DFT results

Formula; Space group; Functional; Result
wurtzite-derived Mg2SbN3; Cmc21, no. 36; derived from a search for surface states (r²SCAN); bulk bandgap retention at the surface with a semilocal functional 98 %
Zn16CrHf7O32; C2/m; r²SCANh; "D_calc 6.81 g/cm^3; ΔE vs. competing phases 83 meV per atom"
Cd2Sn2As3P; C2; r2SCAN; "D_calc 5.40 g/cm^3; ΔE vs. competing phases 2 meV per atom; cohesive energy 2.78 eV atom⁻¹"
Mg1 Nb8 O28 Sn7; C2, no. 5; r²SCANh; E_f -2.3 eV atom⁻¹
Al2 Cu2 S1 Se3(11-1); C2, no. 5; r2SCAN; surface energy per unit area 0.5 J m-2
Ba1 O1 Te1 Zn1(11-20); P63mc, no. 186; r²SCAN+rVV10; surface energy per unit area 0.6 J m-2
Cu1 V2(001); P21/m, no. 11; r2SCAN; work function φ 4.7 eV
BaGdO3; R-3c; HSE06; E_f -2.6 eV atom⁻¹